{"formula": "a free-standing (001) film of 6 cation layers cut from monoclinic (P21/c) HfO2", "case": "at -3% biaxial strain, bare", "xc": "r2SCAN+rVV10", "remark": "not checked against measurements", "mean bond length of O bound to 2 cations (at the surface) [Å]": 2.00, "mean Bader charge of O bound to 2 cations (at the surface) [e]": -1.27, "mean bond length of O bound to 3 cations (at the surface) [Å]": 2.04, "mean Bader charge of O bound to 3 cations (at the surface) [e]": -1.27, "mean bond length of O bound to 4 cations (at the surface) [Å]": 2.21, "mean Bader charge of O bound to 4 cations (at the surface) [e]": -1.35}